Calculated properties

| formula | space group | system | theory | remark | result | observed |
|---|---|---|---|---|---|---|
| graphite (C) | P63/mmc | neutral carbon vacancy (VC) (site 2 of 2), in-plane strain: +3% biaxial, plane: (0001), cell size: 48 atoms, μ_i = μ_i(pure element) | r²SCAN+rVV10 | doubtful: the cell's symmetry or starting geometry may have kept it from a lower structure | E_form 8.02 eV | - |
| cuprite (Cu2O) | - | (111) surface plane, 9.8 Å slab | SevenNet-l3i5+D3(BJ) (machine-learned potential) | - | specific surface energy 1.19 J/m^2 | - |
| ordered In0.25Ga0.75As(010) surface | Cm | 6.2 Å slab | GGA-PBE | - | specific surface energy 0.46 J/m^2 | - |
| SC16 AlAs(001) surface | - | 10.4 Å slab | r²SCAN | - | computed bandgap 1.64 eV | bulk AlAs (F-43m): band gap = 2.16 eV (approximate) |
| GaAlN2 | Pmc21 | neutral Ga vacancy, 32-atom cell, from the pure elements | MACE-MPA-0 (machine-learned potential) | - | E_form 6.89 eV | - |
| Al1 N6 Sc5(100) surface | C2/m | 14.1 Å slab | PET-OMAD-S+D3(BJ) (machine-learned potential) | - | specific surface energy 3.53 J/m^2 | - |
| AlGaSb2 | C222 | - | SevenNet-0 (machine-learned potential) | - | maximum zone-centre vibrational frequency of the computational cell 210.4 1/cm | - |
| Cr1 Cu1 S2(11-20) surface | R3m | 3.5 Å slab | GGA-PBE | - | maximum local spin moment 2.744 μB | - |
| FeB | Pnma | (001) surface, 7.9 Å film | DFT-LDA | - | workfunction 4.92 eV | FeB (Pnma): work function = 3.6 eV |
| Bi1 Sb3 Se2 Te4 | Cm | - | PBE+D3(BJ) | - | ΔE_f -0.22 eV per atom | - |
| Al2 Ga1 Rh3 Th3 | Amm2 | - | r²SCAN | - | V/N 20.4 Å^3/atom | - |
| Ge1 Se8 Si1 Sn2 | - | two-dimensional crystal | HSE06@PBE | - | EA 5.64 eV | - |
| Ag3 Au1 | - | (0001) thin film, about 10 Å thick, with copper in place of the outermost silver | DFT-LDA | - | workfunction 4.97 eV | - |
| O5 Ta2 | Cmmm | - | DFT-LDA | doubtful: it includes the strain energy of another functional's geometry | ΔE_f -3.18 eV per atom | O5 Ta2 (phase not stated): formation enthalpy = -2050 kJ/mol (298 K) |
| PbSiGe2 | Pmm2 | - | LAK | - | computed bandgap 0.00 eV | - |
| Ge2 S5 Sc2 | P-3m1 | two-dimensional crystal, number of layers: 2 | rev-vdW-DF2 | - | ionization potential 6.18 eV | - |